Simulation summary

orthorhombic C4H10I3NOPb (P212121) by r2SCAN+rVV10 => conduction-band effective mass along b 0.41 m0, effective electron mass in the a direction 2.9 m0, effective electron mass in the c direction 21 m0
K2Na3InCl6 (C2/m) by r2SCAN+rVV10 => conduction-band effective mass along b 0.63 m0, effective electron mass in the c direction 0.73 m0
triclinic C14H14CdCl2N2O4 (P-1) by r2SCAN+rVV10 => electron effective mass at 17° from the b axis 2.7 m0, electron effective mass at 24° from [1−1−1] 4.9 m0, electron effective mass at 28° from [111] 8.5 m0
Nd2ZrSe5 (Pnma) by r²SCAN => conduction-band effective mass along b 0.44 m0, effective electron mass in the c direction 0.89 m0, effective electron mass in the a direction 0.94 m0